DFT results

compound & system & functional & remark & result \\
\hline
Ga on Al's site near the interface of Al2O3 on GaN(0001) & 4.9 Å into the amorphous Al2O3 from interface 2, the N face, (000-1), of GaN against Al2O3, at a site bonded to 5 O & HISS & one site in one model; one charge is only metastable; the glass itself may hold the carrier; includes a wider rearrangement of the stack; not converged with the cell's size; the same calculation in HSE06 missed its lab check & ε(0/-2) − E_VBM, GaN 4.80 eV \\
Ga_Si near the Si3N4/GaN polar-face interfaces & 2.8 Å into the amorphous Si3N4 from interface 2, the N face, (000-1), of GaN against Si3N4, at a site bonded to 4 N & DFT-HSE06 & one site in one model; the glass itself may hold the carrier; this method missed its lab check & ε(0/-1) − E_VBM, GaN 0.87 eV; EC − Et (0/-1, GaN) 2.34 eV; (0/-1) charge transition level above the VBM of amorphous Si3N4 0.51 eV; E_CBM(a-Si3N4) − ε(0/-1) 3.93 eV \\
nitrogen vacancy near the Al2SiO5/GaN(0001) interface & 1.5 Å inside GaN from interface 1, Al2SiO5/GaN on the (0001) Ga face & TASK & one site in one model; one charge is only metastable; the same calculation in HSE06 missed its lab check & ε(-1/-2) − E_VBM, GaN 4.16 eV; ε(-2/-3) − E_VBM, GaN 3.96 eV \\